Computed values

HF/m-ZrO2(-111) at a coverage of 3.0 HF per nm², starting from the clean surface, 1.33 nm² cell
functional: r²SCAN+rVV10
remark: a rebuilt layer, which a real surface needn't reach; from a provisional projection
mean ICOHP of the intact back bonds to Zr before the modification (surface O bonded to 1 H of the added atoms): -6.47 eV
mean ICOHP of the intact back bonds to Zr after the modification (surface O bonded to 1 H of the added atoms): -4.00 eV